[r2SCAN+rVV10] HfO₂(001) (monoclinic, fluorinated, bridging F: 7.6 nm⁻²), B atom (bonded to 3 Cl, and to O of the surface) of intact adsorbed BCl3, coverage = 0.95/nm2 (remark: one of several forms of this termination; the surface is metastable, as it has a lower form; partly dissociated, with a bond stretched by over 18%): shortest bond length B-Cl = 1.80 Å, longest bond length B-Cl = 2.12 Å, bond length B-O (to the surface) = 1.45 Å, height above the adsorbate-free surface's top heavy atom = 1.3 Å
[r2SCAN+rVV10] bare GaAs (110) substrate, B atom (bonded to 3 Cl, and to As of the surface) of intact adsorbed BCl3, coverage = 0.74/nm2: shortest bond length B-Cl = 1.80 Å, longest bond length B-Cl = 1.90 Å, bond length B-As (to the surface) = 2.13 Å, height above the adsorbate-free surface's top heavy atom = 1.4 Å